(In, Ta) co-doped rutile TiO₂ with 1 In and 1 Ta on Ti sites in 16 formula units, lowest-energy config. found, stress = 0, SG Cm, ideal rutile axes, a ≤ b by r²SCAN+rVV10 (remark: this method missed its lab check; the rutile cell can't hold a distortion that may lower it; functionals disagree on how polar it is; the cell is polar, so this may be a frozen ferroelectric's response; undoped rutile TiO2 comes out much too soft) → soft-mode frequency ωs in the a direction 35 cm-1, frequency of the soft mode polarized along b 35 cm-1, soft TO mode frequency for E ∥ c 50 cm-1, soft-mode share of the a-axis lattice permittivity 0.36, Δε_soft/ε_ion along b 0.36, proportion of the ionic dielectric response along c arising from the soft phonon 0.68
rutile TiO2 with 1 Pb for Ti and 2 Ta for Ti in 16 formula units, lowest arrangement found, stress-free, space group P1, the ideal rutile cell's axes a ≤ b by r²SCAN+rVV10 (remark: this method missed its lab check; the rutile cell can't hold a distortion that may lower it; the cell is polar, so this may be a frozen ferroelectric's response; undoped rutile TiO2 comes out much too soft) → soft-mode frequency ωs in the a direction 75 cm-1, frequency of the soft mode polarized along b 75 cm-1, soft TO mode frequency for E ∥ c 52 cm-1